Within GFN1-xTB (tight binding), hexagonal GaAs (space group #186) (constrained to the InAs lattice) is found to have a VRH shear modulus G of 23.31 GPa, an E$_{Hill}$ of 53.65 GPa, an elastic constant C$_{11}$ of 58.67 GPa, an elastic constant C$_{12}$ of 11.37 GPa, an elastic constant C$_{13}$ of 7.02 GPa and an elastic constant C$_{33}$ of 62.44 GPa. In the lab, unstrained GaAs (F-43m) shows a Young's modulus of 116 GPa. In the lab, unstrained GaAs (phase not stated) shows a shear modulus of 46.6 GPa (isotropic average).
C (space group Fd-3m) was studied in DFT-PBE, where its VRH shear modulus G equals 517.7 GPa, its E$_{Hill}$ equals 1110 GPa, its elastic constant C$_{11}$ equals 1050 GPa, its elastic constant C$_{12}$ equals 123.9 GPa and its elastic constant C$_{44}$ equals 557.5 GPa. Experimentally, C (Fd-3m) has a shear modulus of 533 GPa (diamond, polycrystal, 298 K), a Young's modulus of 1000 GPa (diamond, type IIa), a C11 of 1076.4 GPa (cubic, 298 K), a C12 of 124 GPa (cubic, single crystal) and a C44 of 577.4 GPa (cubic, 298 K).
Within DFT-PBE, trigonal InGaAlAs$_{3}$ (space group #156) (remark: doubtful) is found to have a VRH shear modulus G of 30.00 GPa, an E$_{Hill}$ of 76.43 GPa, an elastic constant C$_{11}$ of 98.79 GPa, an elastic constant C$_{12}$ of 41.70 GPa, an elastic constant C$_{13}$ of 27.74 GPa and an elastic constant C$_{33}$ of 114.4 GPa.
hexagonal TiCo$_{6}$Al$_{6}$ (space group #191) was studied in SevenNet-l3i5 (machine-learned potential), where its VRH shear modulus G equals 70.92 GPa, its E$_{Hill}$ equals 186.1 GPa, its elastic constant C$_{11}$ equals 264.6 GPa, its elastic constant C$_{12}$ equals 130.8 GPa, its elastic constant C$_{13}$ equals 90.21 GPa and its elastic constant C$_{33}$ equals 330.8 GPa.